Simulation summary

formula, symmetry, case, functional, remark, result
TiZrPtS6, P3m1, at 1 GPa, rev-vdW-DF2, -, density of states N(E) averaged over approximately E_F ± 0.2 eV 0.144 states/eV per atom
UBC, Cmcm, -, TM, -, density of states N(E) averaged over approximately E_F ± 0.2 eV 1.075 states/eV per atom
tetragonal BaPRu2Si, "I4mm, No. 107", "-3% uniaxial strain along [001], other dimensions held", OFR2, -, density of states N(E) averaged over approximately E_F ± 0.2 eV 0.396 states/eV per atom; strain energy per atom 4.692 meV/atom; stress along the uniaxial loading direction (positive for tension) -2.500 GPa
tetragonal Mo8Ta, "I4/mmm, No. 139", at 1.5 GPa, r2SCAN meta-GGA, "doubtful: the k-mesh, or the interpolation on it, may be too coarse", density of states N(E) averaged over approximately E_F ± 0.2 eV 0.518 states/eV per atom
GaBi, P2/m, -, LDA (VWN), -, density of states N(E) averaged over approximately E_F ± 0.2 eV 0.482 states/eV per atom; ⟨v_F⟩ 9.936 10⁵ m/s
KPtH3, P63/mmc, on the lattice of KPdH3, rVV10, doubtful, density of states N(E) averaged over approximately E_F ± 0.2 eV 0.088 states/eV per atom
orthorhombic CGeV3, "Cmcm, No. 63", -, DFT (PBEsol), -, density of states N(E) averaged over approximately E_F ± 0.2 eV 0.642 states/eV per atom
rhombohedral AgCu5Ni, "R3m, No. 160", -, r2SCAN meta-GGA, -, density of states N(E) averaged over approximately E_F ± 0.2 eV 0.422 states/eV per atom